Computed values

Formula & Symmetry & Case & Functional & Remark & Result & lab value \\
\hline
MgNiSi & P4/nmm & (100) surface plane, 7.7 Å thick layer & MVS & - & work function 4.40 eV & - \\
ScPt$_5$Pd$_2$ & C2/m & Au$_\text{Pt}$ (next to 8 Pt and 4 Sc), 1 out of 20 & r²SCAN & - & energy of substitution 0.64 eV & - \\
In$_2$NAs & P1 & V$_\text{N}$ (q = 0) (site 2 of 3), 24-atom supercell, referenced to the pure elements & r²SCAN & - & formation energy E$_f$ 1.37 eV & - \\
KNaC$_2$ & Pnma & (010) surface plane, 10.9 Å thick layer & GGA-PBEsol & - & EA 1.01 eV & - \\
ZrO$_2$ (zirconium dioxide) & Pnma & - & r²SCAN & - & strong-absorption onset (α = 10 μm⁻¹) 5.214 eV; 589 nm reflectivity 12.52 %; extinction coefficient at 589 nm 0.000; n at 193 nm 2.464; extinction coefficient at 193 nm 1.395 & ZrO2 (phase not stated): refractive index = 2.05 (at 525 nm, approximate, for 500-550 nm) \\
MoN & Pm-3m & C substituting for N, 1 in 12 & GGA-PBEsol & - & average DOS within approximately ±0.4 eV of the Fermi level 0.380 states/eV per atom & - \\
BaV2F12 & P1 & sheet, 2 layers & rVV10 & - & EA 7.07 eV & - \\
Ca$_4$MgAu & F$\bar{4}$3m & - & GAM & doubtful: it includes the strain energy of another functional's geometry & E$_{form}$ -0.20 eV atom⁻¹ & - \\
RbSbS$_2$ & P$\bar{1}$ & Pb$_\text{Sb}$ (site 2 of 2), x_Pb = 12.5% & DD-r2SCANH & doubtful & computed maximum gap around the Fermi energy 1.679 eV & - \\
HfTaVC$_2$ & R3m & (11$\bar{2}$0) surface plane, 6.2 Å thick layer & HSE03 & doubtful: it includes the strain energy of another functional's geometry & surface energy σ 3.22 J/m2 & - \\
Au12Ag3Ga & P4/mmm & neutral Au vacancy (site 5 of 5), 32-atom cell, from the pure elements & r2SCAN+D3(BJ)+SOC & doubtful: it includes the strain energy of another functional's geometry & formation energy E$_f$ 0.52 eV & - \\
IrNi$_2$Pd$_3$ & Amm2 & - & r²SCAN & - & average volume per atom 13.7 Å^3/atom & - \\
Co2Pt & Pnma & neutral Co vacancy (site 2 of 2), 24-atom cell & SOGGA11 & - & average DOS within approximately ±0.4 eV of the Fermi level 1.261 states/eV per atom; DOS spin polarization near E$_F$ -55.29 %; total magnetic moment per cell 29.78 μB; largest single-site spin moment (m$_{max}$) 1.890 μB & - \\
HfTiSiGe & P2$_1$/m & - & MACE-MPA-0 (machine-learned potential) & - & average volume per atom 16.6 Å^3/atom & - \\
TiCoAs & Pnma & (010) surface, 3.7 Å film & HSE06 & doubtful: it includes the strain energy of another functional's geometry & surface energy σ 2.03 J/m2 & - \\
Hf$_3$Ti$_4$TaN$_8$ & R$\bar{3}$m & V$_\text{Ti}$ (q = 0) (site 2 of 2), 32-site supercell & r²SCAN & - & average outward displacement of the defect's nearest neighbors 0.083 angstrom; maximum change in position of a host atom 0.102 angstrom & - \\
MoRu$_6$Al$_5$ & Immm & - & PET-OMAD-S (machine-learned potential) & - & bulk modulus K 217 GPa & - \\
UPS & P4/nmm & P$_\text{S}$ (q = 0), 24-site supercell & HSE12 & - & total magnetic moment per cell 17.48 μB; largest single-site spin moment (m$_{max}$) 2.328 μB & - \\
PtSiGe & P4/mmm & - & r²SCAN & - & length of lattice vector a 4.183 angstrom; lattice parameter c 11.70 angstrom; mass density 9.594 g cm⁻³; average nearest-neighbor distance ⟨d$_{NN}$⟩ 2.520 angstrom; average distance between Pt and its 8 nearest neighbours 2.555 angstrom & - \\
PbSn$_2$SSe$_2$ & I4/mmm & (110) surface plane, 5.9 Å thick layer & LDA & doubtful: it includes the strain energy of another functional's geometry & surface energy σ 0.30 J/m2 & - \\
CaLaIr & Pnma & V$_\text{La}$ (q = 0), 24-atom supercell, referenced to the pure elements & PET-OMat-S (machine-learned potential) & - & formation energy E$_f$ 2.11 eV & - \\
MgHf$_4$N$_5$ & I4/m & - & r2SCAN+D3(BJ)-ATM & - & average DOS within approximately ±0.2 eV of the Fermi level 0.200 states/eV per atom & - \\
Ti$_2$MoCu & P4/mmm & Mn$_\text{Ti}$, 1 out of 16 & r²SCAN & - & average DOS within approximately ±0.4 eV of the Fermi level 0.922 states/eV per atom; DOS spin polarization near E$_F$ 0.40 %; total magnetic moment per cell 3.032 μB; largest single-site spin moment (m$_{max}$) 3.591 μB & - \\
Cs$_2$PbCl$_2$At$_2$ & I4/mmm & - & HSE06 & - & computed band-gap energy 3.05 eV & - \\